Simulation summary

With CCSD(T) with measured sublimation enthalpies and rev-vdW-DF2's formation energy of the solid, we obtain for the reaction Ta(CH3O)5(g) + 4 SiH3Cl(g) → TaSi2(s) + 2 SiCl2(g) + 5 CO(g) + 27/2 H2(g) a ΔH<sub>rxn</sub>(298 K) of 9.71 eV.
With RPBE//r2SCAN+rVV10, we obtain for initially bare rutile-phase SnO<sub>2</sub>(110) with O replaced by Cl (2 Cl per O) at an areal density of 3.1 O nm⁻² (1.29 nm² slab cell) (remark: sensitive to the slab's thickness) a vacuum level shift relative to the unmodified surface, referenced to the electrostatic potential deep in the slab of 0.47 eV.
With ωB97M-V//ωB97X-D3(BJ), we obtain for the reaction TeO<sub>3</sub>(g) → TeO<sub>2</sub>(g) + O(g) (remark: not checked against measurements) a 0 K bond dissociation energy of 1.70 eV.
With PBE0-D3(BJ) on r2SCAN+rVV10 geometries, we obtain for one H2 molecule in hydrogenated amorphous silicon, with 10% H (modelled as H12Si108) (at one cell's bottleneck, in a ring of 15 Si atoms, centred 1.4 Å from the nearest atom of the undisturbed glass, closest contact H to H 1.62 Å) (remark: not checked against measurements; a learned potential made the glass; for the intact gas, which may also react with the glass) an E<sub>TS</sub> − E<sub>gas</sub> for permeation (TS: highest point of the easiest path through the glass, gas: free-gas reference state) of 0.71 eV and a bottleneck energy of the easiest diffusion path through the glass, relative to the most stable site of 0.78 eV.
Calculations on the gas-phase dissociation YBr2(NH2)⁺ → YBr2⁺ + NH2 with ωB97M-V//ωB97X-D3(BJ) (remark: not checked against measurements) yield a dissociation energy at 0 K of 1.84 eV.
With r2SCAN+rVV10, we obtain for the etch step HBr(g) → Br (on 2 La) + H (on 1 O) (HBr splitting its H-Br bond, starting over La and O) on pristine hexagonal La<sub>2</sub>O<sub>3</sub>(0001) (1.20 nm² slab cell) a ZPE correction to the adsorption energy before reaction of 0.04 eV and a reaction ZPE change, ΔZPE_rxn (product minus separated reactants) of 0.16 eV.
Calculations on the aqueous cleavage of the Si-N bond of Si(NH2)(OH)2-NH2 (a cluster model of silicon nitride) by HF2⁻ (3 further explicit waters, etchant at 1 mol/L, associative path) with ωB97M-V/SMD//B3LYP-D4 (remark: this method missed its lab check; ωB97M-V's Si-N barriers are far below those from measured etch rates) yield an electronic part (gas phase) of the Gibbs activation barrier at 25 °C of -36.3 kJ/mol, a solvation part of ΔG<sub>act</sub> (continuum model, T = 25 °C) of -2.8 kJ/mol, a vibrational zero-point term in the activation Gibbs energy at T = 25 °C of 22.8 kJ/mol, a finite-temperature enthalpy correction to the Gibbs free energy barrier (without ZPVE) at 25 °C of -3.0 kJ/mol and an entropic component of the activation free energy (−TΔS, 25 °C) of 57.4 kJ/mol.
With optB88-vdW on rev-vdW-DF2 geometries, we obtain for an ordered monolayer of the sulfonic acid C18H38O3S (R-SO3H → RSO3* + H*, R = octadecyl, H* on a surface anion) on Al<sub>2</sub>O<sub>3</sub>(0001) (α phase, clean surface) (2.56 × 10¹⁴ molecules/cm², 1 per cell) (remark: this kind of calculation missed its lab check; such changes were mostly too negative) a Φ<sub>coated</sub> − Φ<sub>uncoated</sub> (step in E<sub>vac</sub> at zero band bending) of -0.27 eV.
Calculations on V<sub>Ge</sub> in tetragonal GeO<sub>2</sub> (charge 0, spin 1, about Cs symmetry, nucleus: Ge with 6 O at 1.78 to 2.13 Å, 2.83 Å from the atom with the most spin) with hybrid DFT (HSE06) (remark: a lower, rearranged state exists; the state is in doubt; the ground state is unsure; the isotropic part lacks core polarization) yield a ⁷³Ge isotropic HF parameter a of 0.52 MHz and a uniaxial part (A∥ − A<sub>iso</sub>)/2 of the Ge-73 hyperfine tensor of -0.55 MHz.
Calculations on Bi on the Pb site at the 180° ferroelectric domain wall on the (100) plane in tetragonal PbTiO<sub>3</sub> (biaxially clamped to SrTiO<sub>3</sub> along a and b, defect charge state +1, located at (0, 0, 0) of the paraelectric parent cell, periodic wall area 65 Å² per defect) with r2SCAN on r2SCAN+rVV10 geometries (remark: not checked against measurements; uncorrected for its images' field, which can attract the wall) yield a defect–domain-wall binding energy (positive = attractive) of 0.013 eV and an abs(E<sub>domain</sub> 1 − E<sub>domain</sub> 2) of the defect of 0.001 eV.
With r2SCAN+rVV10//rev-vdW-DF2, we obtain for CHNH adsorbed on Si/Ti-terminated Ti5Si3(0001) (remark: the same calculation in rev-vdW-DF2 missed its lab check; run without spin, with rev-vdW-DF2's change with spin added; the program warned about an electronic state) a formation energy taking CH<sub>4</sub>(g), NH<sub>3</sub>(g) and H<sub>2</sub>(g) as reference states of -0.47 eV.
With DFT (r2SCAN), we obtain for O at a vacancy trap site in W (Im-3m, #229) (remark: not checked against measurements) a log10 of the vacancy-to-host-atom ratio at which half of the oxygen is trapped at 100 °C of -45.5, a log10 of the vacancy-to-host-atom ratio at which half of the oxygen is trapped at 400 °C of -25.5 and a log10 of the vacancy-to-host-atom ratio at which half of the oxygen is trapped at 800 °C of -16.2.
Calculations on a Si vacancy near the interface of SiO2 on 4H-SiC(11-20) (6.8 Å into the 4H-SiC from interface 2, at a site bonded to 4 C, Fermi level at the VBM of 4H-SiC, against Si) with hybrid DFT (HSE06) (remark: one site in one model; not checked against measurements) yield an E^f (q = -1) of 9.48 eV, an E^f (q = -2) of 11.92 eV, an E^f (q = -3) of 14.66 eV and an E^f (q = -4) of 17.89 eV.
Calculations on a free-standing (001) film of 10 cation layers cut from rutile (P42/mnm) TiO2 (2×2 cell, with 2 NH3 taken up on each face per 84 Å² cell) with r2SCAN+rVV10 (remark: not checked against measurements) yield an average metal–NH<sub>3</sub> bond length of surface μ_1-NH<sub>3</sub> of 2.21 Å, an average q<sub>Bader</sub> of surface NH<sub>3</sub> bound to 1 cation of 0.09 e, a mean cation–oxygen bond length for 1-fold coordinated surface oxygen of 1.71 Å, a mean QTAIM charge of surface oxygen bonded to 1 cation of -1.12 e, an average bond length d<sub>avg</sub> of surface O coordinated to 2 metal atoms of 1.85 Å and a ⟨q<sub>Bader</sub>⟩ of surface O_2c of -1.13 e.
With LAK + Boltzmann transport with a constant mean free path, we obtain for Mo<sub>2</sub>RuB<sub>2</sub> (Pnnm, #58) (after r2SCAN structural relaxation, unit cell with c < a < b) (remark: the same calculation in r2SCAN missed its lab check; the mean Hall coefficient's sign depends on the scattering that is assumed; so anisotropic that a polycrystal's value can lie far from the mean) a normal Hall coefficient at 295 K (low field along a, negative for n-type conduction) of -1.45 ×10⁻¹⁰ m³/C, a weak-field ordinary Hall coefficient at 295 K with the magnetic field along the b axis of 0.619 ×10⁻¹⁰ m³/C, a weak-field ordinary Hall constant at 295 K for a c-axis field (positive if hole-like) of 0.847 ×10⁻¹⁰ m³/C and a directionally averaged low-field Hall coefficient R<sub>0</sub> at T = 295 K of 0.004 ×10⁻¹⁰ m³/C.
With RPBE, we obtain for H<sub>i</sub> in Ge (at the measured lattice, charge +1, D3d symmetry, local vibrational mode: the highest of 2, an asymmetric Ge-H-Ge stretch) (remark: rough, as the stretch pulls hard on its neighbours) an ω<sub>harm</sub> (64-site cell, 1 k-point) of 1876 cm⁻¹.
Calculations on the etch step (*Si)3SiBr + HF(g) → (*Si)2SiBrF + *SiH (HF breaking the Si-Si back bond) on Si(111) surface with each topmost Si atom bonded to one H atom (A<sub>cell</sub> = 1.15 nm²) with HSE06-D3(BJ)//r2SCAN+rVV10 (remark: its k-points omit Γ, so the gap may be too wide) yield a calculated HOMO–LUMO gap of the thin slab before the step, including surface states of 1.85 eV, an energy of the highest occupied state of the initial slab, referenced to vacuum of -5.50 eV and a LUMO level of the slab before the etch step (E<sub>vac</sub> = 0) of -3.65 eV.
Calculations on the reaction AlH3I* + TaI4* → TaHI4* + AlH2I* on Al-terminated Al3Ta(110) with r2SCAN+rVV10//rev-vdW-DF2 (remark: the same calculation in rev-vdW-DF2 missed its lab check) yield an activation energy E<sub>a</sub> (reference: reactants adsorbed separately) of 0.92 eV.
Calculations on a N3≡Si• dangling bond near the Si<sub>3</sub>N<sub>4</sub>/GaN polar-face interfaces (5.1 Å into the amorphous Si3N4 from interface 2, the N face, (000-1), of GaN against Si3N4, total charge 0, reaction: Si• + HF → Si-F + H) with HISS + transition-state theory with a kT/h prefactor (remark: one path at one site in one model; a higher saddle may be missing; more than one step, with one saddle converged; not checked against measurements) yield a log10(k<sub>rev</sub>/s⁻¹) with zero-point energy correction at 125 °C of 3.1 and a log10(k<sub>rev</sub>/s⁻¹) with zero-point energy correction at 400 °C of 7.4.
With ωB97M-V//ωB97X-D3(BJ), we obtain for the gas-phase dissociative ionization e⁻ + GeCl3(NEtMe) → GeCl2(NEtMe) + Cl⁺ + 2 e⁻ (remark: not checked against measurements) a thermochemical threshold E<sub>th</sub>(0 K) of 16.78 eV.
Calculations on the In(CH<sub>3</sub>)<sub>3</sub>···HCOOH precursor complex on the gas-phase protolysis pathway to In(HCOO)(CH<sub>3</sub>)<sub>2</sub> + CH<sub>4</sub> (singlet state) with ωB97X-D3(BJ) yield a scissile In–C bond distance of 2.20 Å, an In–C Mayer BO (bond cleaved in the reaction) of 0.91, a scissile H–O bond distance of 0.99 Å, a H–O Mayer BO (bond cleaved in the reaction) of 0.90, a distance between the In and O atoms that become bonded in the reaction of 2.43 Å and a Mayer bond order of the In–O bond formed in the reaction of 0.19.
Calculations on an O atom (bonded to 1 In, 2 Ga and 1 Zn; 3.93 Å from the defect) at interstitial H (charge +1; as a hydroxyl; nearest metals Ga at 2.3 Å, In at 2.5 Å, In at 2.8 Å, In at 3.1 Å and Zn at 3.2 Å) in InGaZnO<sub>4</sub> quenched into the amorphous state at 3 K ps⁻¹ with DFT (r2SCAN) (remark: such values missed their lab check; a learned potential made the glass) yield an oxygen-17 quadrupolar coupling C_Q of 4.87 MHz and a η<sub>Q</sub> of 0.38.
With HSE06 (relaxed in HSE06), we obtain for N occupying the oxygen site in amorphous 5:1:6 In-Ga-Zn oxide (In–O bond distances of 2.14, 2.20 and 2.21 Å at this oxygen site before the defect is introduced) (remark: a learned potential made the glass; not checked against measurements, and a related check on crystals missed; one site in one model) an effective Hubbard correlation energy U of the defect of -0.62 eV.
With HSE06-D3//r2SCAN+rVV10, we obtain for NF<sub>3</sub>(ads) on dehydrated amorphous SiO<sub>2</sub>, 1.4 free OH per 100 Å², strained Si exposed (coverage 0.69 per nm², reacted: split into NOF (with O from the surface, unbound) and 2 × F (on Si), 2 F-N bonds opened) (remark: the same calculation in r2SCAN+rVV10 missed its lab check; one small patch, and a learned potential made the glass; the surface is metastable, as it has a lower form; other products may be lower) an adsorption energy of the reacted state relative to the gas-phase molecule (negative if exothermic) of -5.16 eV.